Calculated properties

Within r2SCAN, lithium hexafluoroplatinate(IV) (P4_2/mnm) is found to have an electric field gradient V_zz at Li of 0.028 ×10²¹ V/m², a Li quadrupolar asymmetry parameter η_Q of 0.76, a Li quadrupolar coupling constant C_Q (absolute value) of 0.027 MHz and a highest ν_NQR(Li) of 0.015 MHz.

TcLiF5 (C2/c) was studied in r2SCAN, where its electric field gradient V_zz at Li equals -0.088 ×10²¹ V/m², its Li quadrupolar asymmetry parameter η_Q equals 0.02, its Li quadrupolar coupling constant C_Q (absolute value) equals 0.085 MHz, its highest ν_NQR(Li) equals 0.043 MHz, its electric field gradient V_zz at Tc equals 15.5 ×10²¹ V/m² and its Tc quadrupolar asymmetry parameter η_Q equals 0.05.

Within r2SCAN, BiNa2K3F9 (P-3m1) is found to have an electric field gradient V_zz at Na of -0.031 ×10²¹ V/m², a Na quadrupolar asymmetry parameter η_Q of 0.00, a Na quadrupolar coupling constant C_Q (absolute value) of 0.079 MHz, a highest ν_NQR(Na) of 0.040 MHz, an electric field gradient V_zz at Bi of -6.75 ×10²¹ V/m² and a Bi quadrupolar asymmetry parameter η_Q of 0.00.

Within r2SCAN, Fe4ThP12 (Im-3) is found to have an electric field gradient V_zz at Th of 0.00 ×10²¹ V/m², an electric field gradient V_zz at Fe of 0.91 ×10²¹ V/m², a Fe quadrupolar asymmetry parameter η_Q of 0.00, an electric field gradient V_zz at P of -6.06 ×10²¹ V/m² and a P quadrupolar asymmetry parameter η_Q of 0.50.

USr2Cs3S6 (C2/m) was studied in r2SCAN+rVV10, where its electric field gradient V_zz at Sr equals 3.46 ×10²¹ V/m², its Sr quadrupolar asymmetry parameter η_Q equals 0.17, its Sr quadrupolar coupling constant C_Q (absolute value) equals 25.5 MHz and its highest ν_NQR(Sr) equals 4.24 MHz.

MnRu2Si (P4/mmm) was studied in r2SCAN, where its electric field gradient V_zz at Ru equals -1.62 ×10²¹ V/m², its Ru quadrupolar asymmetry parameter η_Q equals 0.03, its Ru quadrupolar coupling constant C_Q (absolute value) equals 18.1 MHz, its highest ν_NQR(Ru) equals 5.41 MHz, its electric field gradient V_zz at Mn equals -1.92 ×10²¹ V/m² and its Mn quadrupolar asymmetry parameter η_Q equals 0.00.

Within r2SCAN, Ag7Zn3Al2 (P-1) is found to have an electric field gradient V_zz at Al of 1.45 ×10²¹ V/m², an Al quadrupolar asymmetry parameter η_Q of 0.70, an Al quadrupolar coupling constant C_Q (absolute value) of 5.12 MHz and a highest ν_NQR(Al) of 1.42 MHz.

PaCoF6 (R-3) was studied in r2SCAN+U, where its electric field gradient V_zz at Co equals 9.37 ×10²¹ V/m², its Co quadrupolar asymmetry parameter η_Q equals 0.00, its Co quadrupolar coupling constant C_Q (absolute value) equals 95.1 MHz, its highest ν_NQR(Co) equals 20.4 MHz, its electric field gradient V_zz at F equals 5.89 ×10²¹ V/m² and its F quadrupolar asymmetry parameter η_Q equals 0.08.

Rh4TaMg3 (Pmmm) was studied in r2SCAN, where its electric field gradient V_zz at Ta equals 11.4 ×10²¹ V/m², its Ta quadrupolar asymmetry parameter η_Q equals 0.04, its Ta quadrupolar coupling constant C_Q (absolute value) equals 870 MHz and its highest ν_NQR(Ta) equals 186 MHz.

Within r2SCAN, HfBiGe2O8 (I-4m2) is found to have an electric field gradient V_zz at Bi of 11.6 ×10²¹ V/m², a Bi quadrupolar asymmetry parameter η_Q of 0.00, a Bi quadrupolar coupling constant C_Q (absolute value) of 118 MHz, a highest ν_NQR(Bi) of 19.7 MHz, an electric field gradient V_zz at Hf of 4.02 ×10²¹ V/m² and a Hf quadrupolar asymmetry parameter η_Q of 0.00.

Within r2SCAN, Al3Ga4AgLa2 (P-4m2) is found to have an electric field gradient V_zz at La of 3.88 ×10²¹ V/m², a La quadrupolar asymmetry parameter η_Q of 0.65, a La quadrupolar coupling constant C_Q (absolute value) of 19.3 MHz, a highest ν_NQR(La) of 3.95 MHz, an electric field gradient V_zz at Ag of -4.67 ×10²¹ V/m² and an Ag quadrupolar asymmetry parameter η_Q of 0.00.

Ni3AgSi6 (R-3m) was studied in r2SCAN, where its electric field gradient V_zz at Ag equals -10.2 ×10²¹ V/m² and its Ag quadrupolar asymmetry parameter η_Q equals 0.00.

Within r2SCAN, Mn4La3Si4 (I-43m) is found to have an electric field gradient V_zz at La of -21.9 ×10²¹ V/m², a La quadrupolar asymmetry parameter η_Q of 0.00, a La quadrupolar coupling constant C_Q (absolute value) of 109 MHz, a highest ν_NQR(La) of 23.4 MHz, an electric field gradient V_zz at Mn of -3.74 ×10²¹ V/m² and a Mn quadrupolar asymmetry parameter η_Q of 0.00.

Ga2Cu2Ba (I4/mmm) was studied in r2SCAN, where its electric field gradient V_zz at Ba equals -9.87 ×10²¹ V/m², its Ba quadrupolar asymmetry parameter η_Q equals 0.00, its Ba quadrupolar coupling constant C_Q (absolute value) equals 56.3 MHz, its highest ν_NQR(Ba) equals 28.2 MHz, its electric field gradient V_zz at Cu equals 2.08 ×10²¹ V/m² and its Cu quadrupolar asymmetry parameter η_Q equals 0.00.

Within r2SCAN, YC2O6 (I-42d) is found to have an electric field gradient V_zz at Y of -5.82 ×10²¹ V/m², an Y quadrupolar asymmetry parameter η_Q of 0.00, an electric field gradient V_zz at C of 2.67 ×10²¹ V/m² and a C quadrupolar asymmetry parameter η_Q of 0.05.

Within r2SCAN, Zn16AgMg2 (R3m) is found to have an electric field gradient V_zz at Ag of 4.08 ×10²¹ V/m² and an Ag quadrupolar asymmetry parameter η_Q of 0.00.